Simulation summary

Calculations on Zn3WN4 (I-42m, tetragonal) with PBEsol yield a lowest Γ-point phonon frequency excluding acoustic modes (imaginary reported as negative) of 140.6 cm-1, an average ε∞ of 7.157, a directionally averaged long-wavelength refractive index of 2.675 and a Δn (ne − no) of 0.021. Calculations on Cu2MgSiTe4 (I-4) with PBEsol yield a lowest Γ-point phonon frequency excluding acoustic modes (imaginary reported as negative) of 49.45 cm-1. With optB88-vdW, we obtain for Pb2TeCl2 (R-3m, rhombohedral) a lowest Γ-point phonon frequency excluding acoustic modes (imaginary reported as negative) of 40.13 cm-1. With MACE-MPA-0 (machine-learned potential), we obtain for ordered Mg0.5Hg0.5O (Pmmn, orthorhombic) a lowest Γ-point phonon frequency excluding acoustic modes (imaginary reported as negative) of 48.27 cm-1.